pair of neutral Be and Au atoms in vacuum, most stable electronic state found, E = 0 for the dissociated atoms by scalar-relativistic LDA (remark: not checked against measurements) -> interatomic potential at 1 Å 38.74 eV, interatomic potential at 1.1 Å 23.15 eV, interatomic potential at 1.2 Å 13.39 eV, interatomic potential at 1.3 Å 7.152 eV, interatomic potential at 1.4 Å 3.116 eV, interatomic potential at 1.5 Å 0.503 eV
pair of neutral Ar and Re atoms in vacuum, most stable electronic state found, E = 0 for the dissociated atoms by scalar-relativistic MP2 (remark: not checked against measurements) -> interatomic potential at 0.5 Å 1823.6 eV, interatomic potential at 0.6 Å 1008.6 eV, interatomic potential at 0.7 Å 596.2 eV, interatomic potential at 0.8 Å 361.4 eV, interatomic potential at 0.9 Å 222.9 eV